DFT results

compound; method; energy change on exchange with a surface atom [eV]
isolated Ni(ads) on biaxially strained Cu(110) (ε = −1.5%, compressive); r2SCAN+rVV10; -0.253